DFT results

Crystal, Space group, System, Functional, Remark, Result
K2NaFeO3 (potassium sodium iron oxide), #67, "F_O (next to 1 Fe), sublattice concentration 1/12", optB88-vdW, -, net spin magnetization integrated over the cell 1 Bohr magnetons; maximum atom-resolved spin moment 3.663 Bohr magnetons
cubic KTaO3, -, "Cr_Ta, doped with 25% chromium", mBEEF, -, net spin magnetization integrated over the cell 1 Bohr magnetons; maximum atom-resolved spin moment 1.028 Bohr magnetons
Rb3NaW2O8, P-3m1, "V substituting for W, 1 in 6", PBEsol, -, net spin magnetization integrated over the cell 1 Bohr magnetons; maximum atom-resolved spin moment 0.343 Bohr magnetons
MnTiVSe4 (manganese titanium vanadium selenide), #1, "Ru_Ti, sublattice concentration 1/4", r²SCAN, -, net spin magnetization integrated over the cell 0.000 Bohr magnetons; maximum atom-resolved spin moment 4.347 Bohr magnetons
4Hb-TaS2, P63/mmc, "Gd substituting for Ta (site 1 of 2), 1 in 12", HISS, -, net spin magnetization integrated over the cell 1.961 Bohr magnetons; maximum atom-resolved spin moment 7.024 Bohr magnetons
NiSe2V2O10, #2, "Ni_i^{×}, periodic cell with 30 atoms", AM05+U, -, net spin magnetization integrated over the cell 6.001 Bohr magnetons; maximum atom-resolved spin moment 1.782 Bohr magnetons
Sc4Al3N7 (scandium aluminum nitride), #8, "V_Sc^{×} (site 1 of 4), periodic cell with 42 atoms", r²SCAN+D3(BJ)-ATM, doubtful, net spin magnetization integrated over the cell 1.05 Bohr magnetons
NbOCl2Br, #5, "S_Br, sublattice concentration 1/6", PBEsol, -, net spin magnetization integrated over the cell 1 Bohr magnetons; maximum atom-resolved spin moment 0.896 Bohr magnetons
CaWO4 (calcium tungsten oxide), #15, "vanadium incorporated on the W sublattice, sublattice concentration 1/4", r²SCAN, -, net spin magnetization integrated over the cell 1 Bohr magnetons; maximum atom-resolved spin moment 0.203 Bohr magnetons
Cu2BiO4 (copper bismuth oxide), #15, "Te_Bi, sublattice concentration 1/4", HISS, -, net spin magnetization integrated over the cell 5 Bohr magnetons; maximum atom-resolved spin moment 0.745 Bohr magnetons
pyrite-type PdN2, #205, "vanadium incorporated on the Pd sublattice, sublattice concentration 1/16", PBEsol, "doubtful: the moment doesn't fit the electron count, so bands are partly filled on this k-mesh", net spin magnetization integrated over the cell 1.829 Bohr magnetons; maximum atom-resolved spin moment 1.482 Bohr magnetons
CaBi2ZrO6 (calcium bismuth zirconium oxide), #146, "Sn_Bi (site 2 of 2), sublattice concentration 1/8", PBEsol, -, net spin magnetization integrated over the cell 1 Bohr magnetons; maximum atom-resolved spin moment 0.192 Bohr magnetons
Na2MnTiS4, P2/m, "Fe substituting for Mn, 1 in 4", HSE06, doubtful, net spin magnetization integrated over the cell 1 Bohr magnetons
ordered Mg0.5Zn0.5S, #156, "Au_Mg, sublattice concentration 1/9", r²SCAN, -, net spin magnetization integrated over the cell 0.999 Bohr magnetons; maximum atom-resolved spin moment 0.271 Bohr magnetons
orthorhombic MgSiN2, #33, "Au_Si, doped with 12.5% gold", LDA, -, net spin magnetization integrated over the cell 3 Bohr magnetons; maximum atom-resolved spin moment 0.739 Bohr magnetons
HfV2O7 (hafnium vanadium oxide), #205, "Lu_Hf, sublattice concentration 1/4", DD-RSH-CAM, -, net spin magnetization integrated over the cell 1 Bohr magnetons; maximum atom-resolved spin moment 0.107 Bohr magnetons
half-Heusler TiPtGe, #216, "Lu_Ti, sublattice concentration 1/8", r²SCAN, doubtful, net spin magnetization integrated over the cell 0.421 Bohr magnetons; maximum atom-resolved spin moment 0.054 Bohr magnetons
Cr9Li2Si16 (chromium lithium silicide), #1, long dopant–dopant distance, GAM, "doubtful: the moment doesn't fit the electron count, so bands are partly filled on this k-mesh", net spin magnetization integrated over the cell 5.853 Bohr magnetons; maximum atom-resolved spin moment 0.831 Bohr magnetons
MgB4 (magnesium boride), #62, "Fe_B (6-fold site), sublattice concentration 1/32", r²SCAN+rVV10, -, net spin magnetization integrated over the cell 0.995 Bohr magnetons; maximum atom-resolved spin moment 0.604 Bohr magnetons
KTe3O6F, R-3, "neutral K vacancy, 44-atom cell", LDA, doubtful, net spin magnetization integrated over the cell 0.042 Bohr magnetons; maximum atom-resolved spin moment 0.002 Bohr magnetons
MnAuO3 (manganese gold oxide), #11, "V_O^{×} (next to 1 Au and 2 Mn), periodic cell with 30 atoms", PBEsol, not the ground state; doubtful: it relaxed to a cell whose proportions differ from the given one's by over 8%, net spin magnetization integrated over the cell 21.96 Bohr magnetons; maximum atom-resolved spin moment 3.275 Bohr magnetons
roquesite (CuInS2), -, "Ti_Cu, doped with 25% titanium", r²SCAN+rVV10, "doubtful: the moment doesn't fit the electron count, so bands are partly filled on this k-mesh", net spin magnetization integrated over the cell 2.278 Bohr magnetons; maximum atom-resolved spin moment 1.389 Bohr magnetons
CaRuO4 (calcium ruthenium oxide), #80, "V_Ca^{×}, periodic cell with 24 atoms", PBEsol, doubtful, net spin magnetization integrated over the cell 0.226 Bohr magnetons; maximum atom-resolved spin moment 0.597 Bohr magnetons
beta-Ga2O3, -, "Ni_Ga (4-fold site), sublattice concentration 1/12", r²SCAN, -, net spin magnetization integrated over the cell 3 Bohr magnetons; maximum atom-resolved spin moment 1.938 Bohr magnetons
Cs2Na3LiAs2, Pm, "Pb substituting for Na (next to 3 As, 1 Li and 2 Na), 1 in 12", TASK, doubtful, net spin magnetization integrated over the cell 1 Bohr magnetons
RbKMnF6 (rubidium potassium manganese fluoride), #216, "V_K^{×}, periodic cell with 36 atoms", PBEsol, -, net spin magnetization integrated over the cell 11 Bohr magnetons; maximum atom-resolved spin moment 2.279 Bohr magnetons
ordered In0.75Al0.25N, #31, "V_In^{×} (site 2 of 3), periodic cell with 32 atoms", PBEsol, "doubtful: the moment doesn't fit the electron count, so bands are partly filled on this k-mesh", net spin magnetization integrated over the cell 2.879 Bohr magnetons; maximum atom-resolved spin moment 0.561 Bohr magnetons
BeAg2GeSe4, #82, "Bi_Se, sublattice concentration 1/16", AM05, -, net spin magnetization integrated over the cell 1 Bohr magnetons; maximum atom-resolved spin moment 0.356 Bohr magnetons
Lu4Zr3O12 (lutetium zirconium oxide), #2, "Zr_Lu^{×} (site 1 of 2), periodic cell with 38 atoms", PBEsol, -, net spin magnetization integrated over the cell 1 Bohr magnetons; maximum atom-resolved spin moment 0.196 Bohr magnetons
Mn3Al9Si (manganese aluminum silicide), #194, "Mo_Mn, sublattice concentration 1/6", PBEsol, "doubtful: the moment doesn't fit the electron count, so bands are partly filled on this k-mesh", net spin magnetization integrated over the cell 1.271 Bohr magnetons; maximum atom-resolved spin moment 0.705 Bohr magnetons
Cu3Au-type VPt3, -, "Lu_V, sublattice concentration 1/8", HSE06, doubtful, net spin magnetization integrated over the cell 7.818 Bohr magnetons
GaNbO4, P2/c, "Mo substituting for Nb, 1 in 8", PBEsol, -, net spin magnetization integrated over the cell 1 Bohr magnetons; maximum atom-resolved spin moment 0.492 Bohr magnetons